Computed values

HBr adsorbed on silanol-terminated α-quartz SiO<sub>2</sub>(0001), 9.7 geminal Si–OH nm⁻², non-dissociative adsorption, θ = 0.70 nm⁻² | RPA+rSE@PBEsol//r2SCAN+rVV10 (remark: not checked against measurements) | adsorption energy (negative if bound): -0.24 eV